First-principles data

* Ti3MnRh2Ga3 [#189]: r2SCAN principal EFG component V_zz at the Ti site 2.20 ×10²¹ V/m², asymmetry parameter of the electric field gradient at Ti 0.76, Ti quadrupolar coupling magnitude 13.1 MHz, highest Ti NQR frequency 2.64 MHz, principal EFG component V_zz at the Mn site 2.20 ×10²¹ V/m², asymmetry parameter of the electric field gradient at Mn 0.00